Simulation summary

PBEsol gives the (11$\bar{2}$0) surface of hexagonal HfNbCN (P$\bar{6}$m2, no. 187) (3.7 Å film) a work function of 2.94 eV.
PBE gives a slab model of the (100) surface of WO$_{2}$ (tungsten oxide) (about 10 Å thick, with Se for the outermost O) a work function of 4.09 eV.
PBE predicts that the (10$\bar{1}$0) surface of rhombohedral RuNi intermetallic (R$\bar{3}$m, no. 166) (3.8 Å film) has a work function of 4.71 eV.
r2SCAN gives the (0001) surface of TaSi (P63/mmc) (19.7 Å film) a work function of 4.65 eV.